DFT results

r²SCAN gives Ag-site Mg in CaAgBi (Cmc2_1, no. 36) (site fraction 1/8) a substitution energy of 0.44 eV.

HSE predicts that Y-site Sr in YAl6 (P4/nbm, no. 125) (site fraction 1/4) has a substitution energy of 1.14 eV.

OFR2 predicts that Pd-site Zn in PdNi3GeSi3 (R3, no. 146) (site fraction 1/4) (remark: doubtful: it includes the strain energy of another functional's geometry) has a substitution energy of 2.03 eV.

GGA-PBEsol gives Cl-site S in Ba4As2ClI (P2/m, no. 10) (site fraction 1/4) a substitution energy of 1.39 eV.

GGA-PBEsol predicts that Pb substituting for Sb in La3Co3Sb (P63/m) (1 in 4) has a substitution energy of 1.14 eV.

DFT-LDA gives Ti-site Lu in TiS3 (titanium trisulfide) (P2_1/m, no. 11) (site fraction 1/8) (remark: doubtful: it includes the strain energy of another functional's geometry) a substitution energy of -0.04 eV.

r²SCAN gives Sb substituting for S in SnSSe (P63mc) (1 in 8) (remark: doubtful: it includes the strain energy of another functional's geometry) a substitution energy of 1.99 eV.

MACE-MPA-0 (machine-learned potential) predicts that Au-site Cr in L12 Au3Cu (site fraction 1/24) has a substitution energy of 0.44 eV.

r²SCAN predicts that Si-site Ir in 1T-silicon ditelluride (site fraction 1/9) (remark: doubtful: it includes the strain energy of another functional's geometry) has a substitution energy of -1.88 eV.

DFT-LDA predicts that Al-site Tl in Ca2Ni3AlSi4 (P-4m2, no. 115) (site fraction 1/4) (remark: doubtful: it includes the strain energy of another functional's geometry) has a substitution energy of 1.67 eV.

r²SCAN gives Pd-site Ni (next to 4 Cu, 5 Pd and 3 Y) in Y2Pd5Cu5 (Pmmm, no. 47) (site fraction 1/10) a substitution energy of 0.72 eV.

GGA-PBEsol gives Zr substituting for Hf in HfMnAu4 (P4/mmm) (1 in 4) a substitution energy of -0.02 eV.